Computed values

compound; symmetry; case; functional; result
SrRh2Ge2; I4/mmm; (001) surface, another cut; DFT-r2SCAN; surface formation energy 1.02 J/m^2
Mg3Ni2Ge(111) surface; Fd-3m; NSP calculation; DFT-r2SCAN; surface formation energy 1.23 J/m^2
Ca3CdS4; Pm-3m; -; DFT-r2SCAN; formation energy per atom -2.01 eV/atom
Ba4Cu5Ag; P21/m; -; DFT-r2SCAN; formation energy per atom -0.03 eV/atom